O vacancy near the interface between amorphous SiO2 and monolayer MoS2, SiO2 on top, 4.1 Å deep in the a-SiO2 layer measured from interface 1, bonded to 2 Si / TASK (remark: one site in one model; one charge is only metastable; the same calculation in HSE06 missed its lab check) / transition level above valence band of monolayer MoS2 (+1/0) -2.13 eV
polar orthorhombic HfO2 [Pca2_1], N substituting for O adjacent to N substituting for O, charge -1, spin 1/2, on the O site with 3 Hf at a mean 2.10 Å and the O site with 4 Hf at a mean 2.18 Å, about C1 symmetry, nucleus: O with 3 Hf at 2.02 to 2.16 Å, 2.71 Å from the atom with the most spin / HSE (remark: this charge is never the stable one; the electron may be partly the host's own) / net p spin on the atom (in its PAW sphere) 0.025 electrons